Formula & Case & Functional & Remark & Result \\
\hline
low-density a-InGaZnO$_4$ (ρ = 4.75 g/cm³) & Ga atom (bonded to 4 O; 3.23 Å from the defect) at an O vacancy (charge +2; the missing O was bonded to 3 In; nearest metals In at 2.3 Å, In at 2.5 Å, In at 2.7 Å, Ga at 3.2 Å and Ga at 3.6 Å) & DFT-r2SCAN & such values missed their lab check; a learned potential made the glass; the sign means little, as η is near 1 & ⁷¹Ga quadrupole coupling constant (C_Q) -12.7 MHz; electric field gradient asymmetry parameter 0.91 \\
gaseous Sb(OEt)⁺ & doublet, cation of: ethoxoantimony & ωB97X-D3(BJ) & - & net atomic charge of antimony in the Hirshfeld scheme 0.90 e; q$_{Hirshfeld}$(OEt) 0.10 e; Hirshfeld N$_α$ − N$_β$ for the Sb atom 0.90; Hirshfeld spin on the OEt group 0.10 \\